Calculated properties

PBEsol run on La₂Au₄Ga₃Al (C222), palladium at the gold position (Pd_Au) (site 2 of 3), substitution level 1/12 finished: energy of substitution = -0.3 eV
WC run on TaW2MoP4 (P3m1), Sb substituting for P (next to 3 Mo and 3 W), 1 in 16 (remark: doubtful: it includes the strain energy of another functional's geometry) finished: energy of substitution = 3.2 eV
PBEsol run on Ta₅WTiC₇ (R3m), niobium at the tantalum position (Nb_Ta) (site 5 of 5), dopant: Nb, 5% (remark: doubtful: the cell may not be fully relaxed) finished: electronic density of states near the Fermi level (within about 0.4 eV) = 0.327 states/eV per atom
HSE06 run on Pd₁₃Si₂(100) slab (P-1), 9.7-Å-thick slab finished: electronic density of states near the Fermi level (within about 0.2 eV) = 0.415 states/eV per atom
HSE12 run on Pb₃Sn₂Se₅(11-20) slab (R-3m), 8.5-Å-thick slab finished: electron affinity (EA) = 3.3 eV
PBEsol run on Sr₃AgIn (Cmcm) finished: bulk modulus B0 = 24 GPa
r2SCAN run on Mn₂IrAl(110) slab (F-43m), 4.1-Å-thick slab finished: surface energy γ = 1.7 J m⁻²
r2SCAN run on Zr₂ZnGa₃ (R-3m), titanium at the zirconium position (Ti_Zr), substitution level 1/8 finished: unit-cell edge length a = 5.239 Å, unit cell dimension c = 12.58 Å, average distance from the dopant site to its 16 nearest neighbors = 3.069 Å, volume change per atom = -1.204 %